DFT results

the bond-breaking step HCN* → CH* + N* on nitrogen-precovered iridium (111), 3.9 N nm⁻² (1.03 nm² surface supercell) was studied in rev-vdW-DF2 (remark: this method missed its lab check on clean surfaces' barriers; the barrier may be too high, as the path starts above the reactants' lowest state; the layer rearranges into a higher form than its reference, and a lower one may exist), where its activation energy from the adsorbed reactant equals 1.31 eV, its transition-state energy relative to the separately adsorbed products equals 1.60 eV and its ΔΔE_TS (covered − clean, each vs. gas phase) equals 0.81 eV. the reaction Ti(CH3CH(CH3)O)4* → Ti(CH3CH(CH2)O)(CH3CH(CH3)O)3* + H* on Si/Ti-terminated Ti5Si3(0001) was studied in r2SCAN+rVV10//rev-vdW-DF2 (remark: the same calculation in rev-vdW-DF2 missed its lab check; run without spin, with rev-vdW-DF2's change with spin added; the program warned about an electronic state), where its activation energy from the adsorbed reactant equals 0.89 eV and its ETS − E(gas-phase reactant) equals -3.19 eV. Within RPBE//rev-vdW-DF2, the reaction Mo(CH2CHCH2)Cp(CO)2* → Mo(cyclo[CCHCHCHCH])(CH2CHCH2)(CO)2* + H* on Mo(110) precovered with 9.1 NH per nm² (1.75 nm² surface supercell) (remark: the layer has a lower arrangement that the search missed; the barrier may be too high, as the path starts above the reactants' lowest state; the layer rearranges into a higher form than its reference, and a lower one may exist; the reactant is unbound in this method, so this means little) is found to have an activation energy from the adsorbed reactant of 2.86 eV. Within r2SCAN+rVV10//rev-vdW-DF2, the reaction AlCl3* → AlCl2* + Cl* on Al-terminated RuAl(100) precovered with 1.9 chd per nm² (1.61 nm² cell, chd: 1,3-cyclohexadiene) (remark: the same calculation in rev-vdW-DF2 missed its lab check on clean surfaces' barriers; the saddle has no imaginary mode on a rigid slab) is found to have an activation energy from the adsorbed reactant of 0.75 eV and an ETS − E(gas-phase reactant) of -2.09 eV. Within optB88-vdW//rev-vdW-DF2, cleavage of AlH2(CH3O)* into AlH(CH3O)* + H* on a D0₂₃ ZrAl3(110) slab terminated by Al (remark: the same calculation in rev-vdW-DF2 missed its lab check) is found to have an activation energy from the adsorbed reactant of 0.28 eV and an ETS − E(gas-phase reactant) of -2.20 eV. the reaction Ni(EtCp)2* → Ni(EtCp)* + (EtCp)* on Ni/Si-terminated NiSi(111) precovered with 5.2 Cl per nm² (1.54 nm² surface supercell) was studied in RPBE//rev-vdW-DF2 (remark: the layer rearranges into a higher form than its reference, and a lower one may exist; the search may have missed a lower arrangement of the layer; a lower path may have been missed; DFT didn't follow the whole path; the saddle is mainly another motion than the bond's breaking; the reactant is unbound in this method, so this means little), where its activation energy from the adsorbed reactant equals 1.54 eV. MoOCl4(ads) → MoOCl3(ads) + Cl(ads) on Si-terminated tetragonal MoSi2(112), N(CH3)2-precovered at 3.2 nm⁻² (1.24 nm² surface supercell) was studied in rev-vdW-DF2 (remark: this method missed its lab check on clean surfaces' barriers; the barrier may be too high, as the path starts above the reactants' lowest state; the surface itself rearranges), where its activation energy from the adsorbed reactant equals 0.26 eV, its ETS − E(gas-phase reactant) equals -2.32 eV and its ΔΔE_TS (covered − clean, each vs. gas phase) equals 0.40 eV. Within rev-vdW-DF2, the dissociation of adsorbed Al(C2H5)3 into adsorbed Al(C2H5)2 and C2H5 on the Al-terminated θ-CuAl2(001) surface bearing 1.1 hfac per nm² (1.83 nm² cell, hfac: hexafluoroacetylacetonate) (remark: this method missed its lab check on clean surfaces' barriers; the surface itself rearranges) is found to have an activation energy from the adsorbed reactant of 0.21 eV and an ETS − E(gas-phase reactant) of -1.19 eV.